Within HSE06, a neutral Te monovacancy (site 1 of 4) in a sheet of Sb4SSeTe4 (simulation box of 20 atoms) is found to have a theoretical widest gap near the Fermi level of 0.340 eV and a theoretical gap between filled and empty levels of 0.340 eV.
Bi2O2Se [I4/mmm] was studied in r2SCAN+D4, where its theoretical widest gap near the Fermi level equals 0.871 eV and its theoretical gap between filled and empty levels equals 0.871 eV.
A neutral Pb monovacancy in a sheet of CaPb2Br6 (simulation box of 27 atoms) was studied in HSE06, where its theoretical widest gap near the Fermi level equals 2.822 eV and its theoretical gap between filled and empty levels equals 1.230 eV.
Y on the Sc site in ScGaAlN3 [Cmc2_1] (1/4 substitution) was studied in r²SCAN, where its theoretical widest gap near the Fermi level equals 3.133 eV and its theoretical gap between filled and empty levels equals 3.133 eV.
Within HSE06, MgCdZnSe3 [P3m1] is found to have a theoretical widest gap near the Fermi level of 2.071 eV and a theoretical gap between filled and empty levels of 2.071 eV.
The neutral O interstitial in Cd3Zn5S2Te6 [Cm] (simulation box of 32 atoms) was studied in GW (G0W0@r2SCAN), where its theoretical widest gap near the Fermi level equals 1.536 eV and its theoretical gap between filled and empty levels equals 1.536 eV.
Within B3LYP, Al on the Li site in ilmenite LiNbO3 (1/8 substitution) is found to have a theoretical widest gap near the Fermi level of 4.028 eV, a net spin moment of the cell of 2 μB and a largest spin moment on one atom of 0.274 μB. When undoped LiNbO3 (R3c) is measured, the band gap is 4.19 eV (ultraviolet reflectivity).
Mg3CdZn4S8 [P3m1] was studied in DD-r2SCANH, where its theoretical widest gap near the Fermi level equals 3.641 eV and its theoretical gap between filled and empty levels equals 3.641 eV.
Mg on the Na site (5-fold site) in Na2MnP2O7 [P-1] (1/8 substitution) was studied in GW (G0W0@r2SCAN), where its theoretical widest gap near the Fermi level equals 3.052 eV and its theoretical gap between filled and empty levels equals 1.251 eV.
Neutral Y on the Sc site (site 1 of 2) in Y2Sc4AlN7 [R-3m] (simulation box of 42 atoms) was studied in r2SCAN+SOC, where its theoretical widest gap near the Fermi level equals 0.426 eV and its theoretical gap between filled and empty levels equals 0.426 eV.
Within r2SCAN0, InGaAl4As6 [P3m1] is found to have a theoretical widest gap near the Fermi level of 2.276 eV and a theoretical gap between filled and empty levels of 2.276 eV.
Within HSE06, Fe on the Cu site in Mg5CuO6 [C2/m] (1/4 substitution) (remark: doubtful) is found to have a theoretical widest gap near the Fermi level of 2.037 eV.